Computed values

monoclinic ZrO2 in P21/c, Cl on O's site next to interstitial H, charge -1, spin 1/2, on the O site with 3 Zr at a mean 2.09 Å, about C1 symmetry, nucleus: O with 4 Zr at 2.14 to 2.23 Å, 2.17 Å from the atom with the most spin
functional: DFT-HSE06
isotropic ¹⁷O hyperfine coupling a: 0.55 MHz
axial ¹⁷O hyperfine coupling b (A∥ = a + 2b): -2.90 MHz
quadrupole coupling eQVzz/h of ¹⁷O: -0.86 MHz
field-gradient asymmetry η: 0.61
net spin on the atom (in its Voronoi cell): 0.035 electrons
net p spin on the atom (in its PAW sphere): 0.003 electrons

ZrF* on Si-terminated ZrSi$_2$(021) (c < a < b)
functional: rev-vdW-DF2
remark: this method missed its lab check
formation energy (against Zr(s), HF(g) and H2(g)): -2.79 eV